compound; symmetry; system; functional; result
cubic CuCo4Se8(111) surface; F-43m, #216; no spin; r2SCAN; surface energy 0.60 J m⁻²
hexagonal Ca2Pt6As3(0001) surface; P-62m, #189; -; r2SCAN; surface energy 1.11 J m⁻²
D019 WIr3(0001) surface; -; -; r2SCAN; surface energy 2.78 J m⁻²
monoclinic In3Te2Se2; C2/m, #12; -; PBEsol; "theoretical density 6.57 g/cm^3; E_compound − E_competing phases 14 meV/atom; total density of states (TDOS) at EF 0.21 per eV per atom"
rhombohedral Ca4MnO5; R-3m, #166; -; r2SCAN; E_form -2.93 eV per atom
hexagonal Sc2Al; P63/mmc, #194; -; PBEsol, at 300 K with vibrations; mean atomic volume at T = 300 K from the PBEsol functional with lattice vibrations 20.90 A^3/atom
rhombohedral LuSc(BO3)2; R-3, #148; -; DD-r2SCANH with spin-orbit coupling; theoretical bandgap energy 8.22 eV
rhombohedral Ba3La4O9; R3, #146; -; TASK; theoretical direct–fundamental bandgap difference (TASK) 0.00 eV
RaAl4O7; Pnma; -; r2SCAN; "MFP below which phonons contribute 50% of κ_lat at 300 K (r²SCAN, BTE) 2.8 nm; four-phonon scattering fraction for heat-carrying modes at 300 K from the Boltzmann transport equation with r2SCAN 12.0 %"
cubic ordered Sr0.75Ca0.25O; Pm-3m, #221; -; r2SCANh; "ion-clamped dielectric constant 3.39; min ω_opt(Γ) 98 1/cm; highest zone-centre phonon wavenumber with the longitudinal-optical (LO) correction 502 1/cm"
orthorhombic Sc2Cu5Ga3; Cmc21, #36; -; r2SCAN; V/N 14.6 A^3/atom
Rb3GdBr6; C2; -; r2SCAN; "G 4 GPa; Young's modulus 10 GPa"